Calculated properties

Crystal; System; Method; Remark; Result
ligand dissociation AlH(acac)* → acac* + AlH* on the (110) facet of Mo; acac: acetylacetonate; RPBE//rev-vdW-DF2; this method puts whole depositions too far uphill; reaction energy (each species adsorbed separately) 0.17 eV
adsorbed NbF2 + adsorbed H → adsorbed NbF + adsorbed HF on Si-terminated NbSi2(10-12); -; RPBE//rev-vdW-DF2; "this method puts whole depositions too far uphill; the surface itself rearranges"; reaction energy (each species adsorbed separately) 0.80 eV
reaction Al(acac)* → Al* + acac* on Al/Co-terminated CoAl(110); acac: acetylacetonate; RPBE//rev-vdW-DF2; this method puts whole depositions too far uphill; reaction energy (each species adsorbed separately) 2.06 eV
the reaction SiCH3* + H* → CH4* + Si* on Co/Si-terminated CoSi(100); -; RPBE//rev-vdW-DF2; not checked against measurements; reaction energy (each species adsorbed separately) -0.02 eV
surface reaction Ti(NH3)Cl_ads → TiCl_ads + NH3_ads at the N/Ti-terminated (100) surface of TiN; -; optB88-vdW//rev-vdW-DF2; this method puts whole depositions too far uphill; reaction energy (each species adsorbed separately) 0.35 eV
the reaction CCHCH2CHCCH2CH2CHO* → CCHCH2CCCH2CH2CHO* + H* on Ru(0001); -; RPBE//rev-vdW-DF2; not checked against measurements; reaction energy (each species adsorbed separately) -0.77 eV
bare C54-TiSi2(001) slab; "reaction Ru(cymene)(chd) → Ru(cymene)* + chd* (with further changes of bonds; Ru(cymene)(chd) = (1,3-cyclohexadiene)(p-cymene)ruthenium), 1.57 nm² supercell"; r2SCAN+rVV10; "not checked against measurements; the slab has a lower form"; reaction energy (from the separated reactants to the adsorbed products) -3.88 eV
amorphous SiBCN with 8 at.% H (Si28B24N54C8H10 model); reaction B-C + NH3 → B-NH2 + H-C of one molecule with one B-C bond, lowest obtained in a survey of bonds of the same type; rev-vdW-DF2 on r2SCAN+rVV10 geometries; "the same calculation in r2SCAN+rVV10 missed its lab check on reaction energies; the glass is a bond-switching model; this glass's gap and easiest reactions may be those of defects"; reaction energy (from the free gas and the empty glass, negative if favourable) -1.83 eV
a-SiO2 with a surface Si-CH3 concentration of 4.1 × 10¹⁴ cm⁻²; etch step (*O)3Si(CH3) + HF(g) + NH3(g) → (*O)2SiF(CH3) + *OH + NH3(g) (HF breaking the Si-O back bond, with NH3 as the proton's relay), four-coordinate Si site, Si-O = 1.61/1.64/1.66 Å and Si-C = 1.84 Å in the initial state, 1.66 Å bond dissociates, 1.45 nm² periodic cell; r2SCAN+rVV10; "not checked against measurements; may include the release of crowding strain; one patch of a glass that a learned potential made; one site of one small amorphous model"; "reaction energy (from the separated reactants to the separated products) -1.65 eV; reaction energy (from the separated reactants to the adsorbed products, before desorption) -2.41 eV"
SiH2CH3(ads) → CH3(ads) + SiH2(ads) on Si-terminated t-MoSi2(112); -; r2SCAN+rVV10//rev-vdW-DF2; not checked against measurements; reaction energy (each species adsorbed separately) -0.47 eV
Si(001)-2×1:H (otherwise fully H-covered) at +1.5% in-plane strain; reaction Cl* + H* → HCl(g) (recombinative desorption) at the two atoms of one dimer (Si-Cl and Si-H), 2.44 nm² surface cell; RPBE//r2SCAN+rVV10; "not checked against measurements; a bare dimer is flat rather than buckled in some state; on this stretched face a flat dimer may be lower"; reaction energy (to the separated products) 2.52 eV
the reaction Ta((CH3)3CN)(NH3)* → Ta(NH3)* + (CH3)3CN* on N-terminated ε-TaN(10-11); -; RPBE//rev-vdW-DF2; this method puts whole depositions too far uphill; reaction energy (each species adsorbed separately) 0.00 eV
reaction SiCH3* + H* → CH4* + Si* on Si-terminated ZrSi2(021) (axes c < a < b); -; rev-vdW-DF2; not checked against measurements; reaction energy (each species adsorbed separately) 0.59 eV
non-crystalline Al2O3 with 7.2 surface OH groups per square nanometer; "reaction MoCl5 → MoCl4* + Cl* at a full inhibitor layer of butylsilane (bound by SiH3(nBu) + H* → SiC4H11* + H2; 2.7 per nm²), less one molecule per cell,, 1.11 nm² supercell"; optB88-vdW//r2SCAN+rVV10; "not checked against measurements; in the adsorbed product the ligand only bridges to the surface; one patch of a glass that a learned potential made; the slab has a lower form"; reaction energy (from the separated reactants to the adsorbed products) -1.17 eV
β-Si3N4 (0001) surface with NH2 and NH densities of 6.0 and 6.0 nm⁻², respectively; "reaction N-MoCl4* + NH3 → N-MoCl3(NH2)* + HCl (co-reactant's ligand exchange; following N-H* + MoCl5 → N-MoCl4* + HCl; the grafted Mo is bonded to one N of the surface; one surface proton has also moved), 1.50 nm² surface cell"; RPBE//r2SCAN+rVV10; "not checked against measurements; other bonds change too"; "reaction energy (from the separated reactants to the separated products) 0.63 eV; reaction energy (from the separated reactants to the adsorbed products, before desorption) 0.44 eV; desorption energy of the gaseous product 0.19 eV"
SiHCl* → SiH* + Cl* on the Si-terminated Mo5Si3(110) surface; -; optB88-vdW//rev-vdW-DF2; not checked against measurements; reaction energy (each species adsorbed separately) -0.33 eV